Computed values

Experimentally, CsAu (CsCl type, Pm-3m) has an optical gap of 2.6 eV (298 K). According to HSE06, CsAu [Fm-3m] has a calculated band gap of 2.36 eV.
According to r2SCAN+rVV10, HgTlSi5As3 [#160] has a calculated band gap of 0.08 eV.
According to HSE06, Tl3CdSbO5 [P-1] has a calculated band gap of 2.08 eV.
At the PBE level, Li7SbS2 [#71] shows a calculated band gap of 1.11 eV.
According to HSE06, ordered KI0.5Br1.5 [#166] has a calculated band gap of 2.89 eV.
According to r2SCANh, NaAsTe2 [#9] has a calculated band gap of 1.24 eV.
At the r²SCAN level, Li2Ni4Al3Sn [#160] shows a calculated band gap of 0.00 eV.
At the r²SCAN level, PbBiO(AsO4) [#12] shows a calculated band gap of 2.99 eV.
At the HSE06 level, CuBe2AlSe4 [#31] shows a calculated band gap of 3.30 eV.
At the HSE06 level, NaMgSb [P4/nmm] shows a calculated band gap of 1.59 eV.
At the HSE06 level, iodic anhydride [#9] shows a calculated band gap of 3.80 eV.
According to HSE06, antimony oxysulfide [#2] has a calculated band gap of 0.89 eV.